crystal & symmetry & theory & result \\
\hline
(0001) Y4InN3 surface & #194 & r2SCAN+rVV10 & surface energy 1.69 J/m² \\
(001) B19 MoRh surface & - & the study of adsorption in the RPA (on RPBE's orbitals and structures) & energy of CO on one atom less that at its best other site, in the RPA 0.01 eV \\
Cd24Be7CrSe32 & P-43m & r2SCAN+rVV10 & volume 25.4 Å³ per atom \\
(110) Na3VO4 surface & #31 & DFT-r2SCAN & surface energy 0.41 J/m² \\